We ran PBE on Cd₃Be₃SSe₅ (P3m1, no. 156) and found that its bulk modulus B is 55 GPa.
We ran r²SCAN on half-Heusler ScNiSb (F-43m) and found that its bulk modulus B is 112 GPa.
When Fe₂Co₃Pd₃ (P4mm, no. 99) is calculated with EAM (force field), the bulk modulus B is 181 GPa.
When Sn2GeSi5 (P-42m) is calculated with SevenNet-0 (machine-learned potential), the bulk modulus B is 65 GPa.
When Li₄MoFe₃P₄ (Amm2, no. 38) is calculated with SevenNet-l3i5 (machine-learned potential), the bulk modulus B is 73 GPa.
We ran PET-OMat-S+D3(BJ) (machine-learned potential) on Cd3ZnS3Se (R3m) and found that its bulk modulus B is 60 GPa.
When Cd₅Se₄Te (I-4m2, no. 119) is calculated with PET-OMAD-S (machine-learned potential), the bulk modulus B is 49 GPa.
When Zn2NBr (Pnma) is calculated with MACE-MPA-0+D3(BJ) (machine-learned potential), the bulk modulus B is 56 GPa.